crystal; system; method; remark; result
Cu(111) without adsorbates; one impact of a neutral 35 eV Ar atom, incidence: normal, aim offset: 0.1 Å from center of widest top-layer gap, impact parameters: 1.36 Å (Cu, top) and 1.47 Å (Cu, top), slab: 0 K, depth origin: highest host atom (negative = above); r2SCAN molecular dynamics; one trajectory, not a mean; "increase in potential energy at t = 280.1 fs 12.92 eV; increase in potential energy at t = 531.2 fs 8.01 eV"
hydroxylated monoclinic HfO2(-111), with 2.3 terminal OH and 2.3 bridging OH per nm², then modified (added HCl: 0.8 per nm²); recoil ejection of H2O from the surface, kick along the outward normal to the group H2O as a whole, which has 1 O-Hf bond to the surface and whose O lies 0.59 Å below the highest atom, 1.31 nm² cell at 0 K, one trajectory after a recoil of 1.709 eV; r2SCAN molecular dynamics; may be off, as the trajectory didn't conserve energy well; "increase in potential energy at t = 13.3 fs 0.46 eV; increase in potential energy at t = 28.3 fs 0.92 eV; increase in potential energy at t = 47.8 fs 1.17 eV; increase in potential energy at t = 70.3 fs 1.28 eV; increase in potential energy at t = 97.3 fs 1.32 eV"
clean Ge(100)-p(2×2) buckled-dimer surface after addition of 0.8 HCl per nm²; recoil ejection of H from the surface, outward normal impulse on the hydrogen atom, bound to 1 surface germanium atom and recessed 0.52 Å from the highest atom, recoil energy 3.266 eV, one trajectory in a 1.28 nm² cell at 0 K; r2SCAN molecular dynamics; -; "increase in potential energy at t = 2.28 fs 1.04 eV; increase in potential energy at t = 5.35 fs 2.29 eV; increase in potential energy at t = 10 fs 2.80 eV; increase in potential energy at t = 16.69 fs 3.01 eV"
Si(100)-2×1 fully covered by Cl-Si-Si-Cl dimers; one impact of a neutral 25 eV Ne atom, incident along the surface normal, on a trajectory passing 1.91 Å from the Si atom 1.2 Å below the top and 0.14 Å from the Si atom 2.5 Å below the top, substrate at 0 K, depth measured down from the topmost host atom, negative above it; r2SCAN molecular dynamics; one trajectory, not a mean; "increase in potential energy at t = 351.2 fs 11.31 eV; increase in potential energy at t = 393.2 fs 11.69 eV"
initially clean Mo(110) with 4.8 Cl atoms added per nm²; recoil ejection of MoCl2 from the surface, recoil of 9.885 eV along the outward normal given to the entire MoCl2 group with the ligands it shares with neighbours, 10 Mo–Mo and 4 Cl–Mo surface bonds, Mo 1.82 Å beneath the top atom, cell area 0.84 nm², 0 K, one trajectory; r2SCAN molecular dynamics; -; "increase in potential energy at t = 16.05 fs 1.56 eV; increase in potential energy at t = 33.48 fs 3.65 eV; increase in potential energy at t = 55.82 fs 5.11 eV; increase in potential energy at t = 77.63 fs 6.33 eV; increase in potential energy at t = 108.65 fs 7.26 eV; increase in potential energy at t = 148.84 fs 8.13 eV"
hydrogen-terminated Si0.5Ge0.5 (100) in the 2×1 reconstruction with singly capped dimer atoms; recoil ejection of Ge from the surface, outward kick perpendicular to the surface on the Ge atom (3 Ge-Ge plus 1 Ge-Si surface bonds, 2.66 Å below the top atom), 1.22 nm² supercell at 0 K, one trajectory after 11.21 eV recoil; r2SCAN molecular dynamics; -; "increase in potential energy at t = 9.7 fs 1.21 eV; increase in potential energy at t = 20.75 fs 2.80 eV; increase in potential energy at t = 32.67 fs 3.42 eV; increase in potential energy at t = 43.49 fs 3.91 eV; increase in potential energy at t = 56.69 fs 4.66 eV; increase in potential energy at t = 72.09 fs 5.55 eV"
bare bixbyite In2O3(111); recoil ejection of O from the surface, outermost O held by 3 O-In bonds to the surface, knocked at 50° to the outward normal with a random open azimuth, 7.885 eV recoil, single trajectory, 1.78 nm² slab cell, 0 K; r2SCAN molecular dynamics; -; "increase in potential energy at t = 8.68 fs 1.90 eV; increase in potential energy at t = 19.33 fs 4.00 eV; increase in potential energy at t = 32.54 fs 5.00 eV; increase in potential energy at t = 52.5 fs 5.57 eV"